According to r2SCAN, ZnZr2As in P2_1/m, no. 11 has an E_form of -0.9 eV/atom.